{"compound": "otherwise adsorbate-free InP(110) surface", "system": "reaction C2H5* → H* + C2H4(g) (β-hydride elimination; the group's β H atom goes to a surface P atom that is bonded to its site) at two bonded surface atoms (In-C2H5 and bare P), 1.47 nm² cell", "method": "r²SCAN+rVV10", "remark": "the reference surface relaxed to a lower form", "R(H-P) in the transition-state geometry, new bond [Å]": 1.55, "d(C–H) at the TS (bond cleaved) [Å]": 1.67, "transition-state interatomic distance of the In–C bond broken in the reaction, smaller of two values [Å]": 2.30, "TS bond length of the longer of the two In–C bonds that are cleaved [Å]": 3.06, "lower bound on the magnitude of the imaginary frequency at the transition state [cm⁻¹]": 795}